When Cu₂CdGeSe₂Te₂ in Fmm2, No. 42 is calculated with PET-MAD-S 1.6 (machine-learned potential), the compression modulus is 54 GPa.
When Ta₆NiAl in Pm3̄, No. 200 is calculated with PBEsol, the compression modulus is 202 GPa.